Calculated properties

DFT-PBEsol gives the (101) face of Zr2Ir [I4/mcm] (10.6-Å-thick slab) a near-Fermi-level density of states (DOS, window half-width ≈ 0.2 eV) of 1.151 states/eV per atom.
DFT-PBEsol predicts that the (001) face of CaBi2 [Cmcm] (11.3-Å-thick slab) has a near-Fermi-level density of states (DOS, window half-width ≈ 0.2 eV) of 0.623 states/eV per atom.
DFT-PBEsol gives a (001) film of NiSi (about 8 Å thick) a near-Fermi-level density of states (DOS, window half-width ≈ 0.2 eV) of 0.472 states/eV per atom.
DFT (LDA) predicts that Ir2NiSi6 [Immm] has a near-Fermi-level density of states (DOS, window half-width ≈ 0.2 eV) of 0.251 states/eV per atom.
DFT-r2SCAN gives PtGe4 [P4/nbm] a near-Fermi-level density of states (DOS, window half-width ≈ 0.2 eV) of 0.367 states/eV per atom.
RPBE gives the (11-20) surface of ScVC2 [R-3m] (6.1 Å film) a near-Fermi-level density of states (DOS, window half-width ≈ 0.2 eV) of 0.244 states/eV per atom.
r²SCAN+rVV10 gives the (10-10) face of NiAs-type CrSb [P6_3/mmc] (6.8-Å-thick slab) a near-Fermi-level density of states (DOS, window half-width ≈ 0.2 eV) of 0.369 states/eV per atom, a near-EF spin polarization of 67.34 % and a maximum site-projected spin moment of 3.372 Bohr magnetons.
DFT-PBE gives the (110) surface of ZrTi2N3 [I4/mmm] (4.4 Å film) a near-Fermi-level density of states (DOS, window half-width ≈ 0.2 eV) of 0.522 states/eV per atom.
PBE+D3(BJ) gives TiSn2Se6 [R-3] a near-Fermi-level density of states (DOS, window half-width ≈ 0.2 eV) of 0.425 states/eV per atom.
DFT-PBE predicts that the (110) face of Heusler Ni2MnSn (8.6-Å-thick slab) has a near-Fermi-level density of states (DOS, window half-width ≈ 0.2 eV) of 0.654 states/eV per atom, a near-EF spin polarization of -29.11 % and a maximum site-projected spin moment of 3.757 Bohr magnetons.
DFT-PBE gives the (0001) face of ε-Fe (9.6-Å-thick slab) (remark: doubtful) a near-Fermi-level density of states (DOS, window half-width ≈ 0.2 eV) of 1.774 states/eV per atom.
DFT-r2SCAN gives WGeSi [I4mm] a near-Fermi-level density of states (DOS, window half-width ≈ 0.2 eV) of 0.109 states/eV per atom.
PBE+D3(BJ) predicts that a sheet of TiSbSe2Te2 [Pm] (2-layer slab) has a near-Fermi-level density of states (DOS, window half-width ≈ 0.2 eV) of 0.346 states/eV per atom.
DFT-r2SCAN predicts that the (101) face of ThCr2Si2-type BaRh2As2 [I4/mmm] (3.8-Å-thick slab) has a near-Fermi-level density of states (DOS, window half-width ≈ 0.2 eV) of 1.102 states/eV per atom.
DFT (LDA) predicts that a sheet of NbBiCl [P3m1] (2 layers) (remark: doubtful: the differences between the cells may be largely numerical noise or rounding) has a near-Fermi-level density of states (DOS, window half-width ≈ 0.2 eV) of 0.569 states/eV per atom.
PBE+D3(BJ) predicts that a sheet of WMoTe4 [Pmn2_1] (2-layer slab) has a near-Fermi-level density of states (DOS, window half-width ≈ 0.2 eV) of 0.239 states/eV per atom.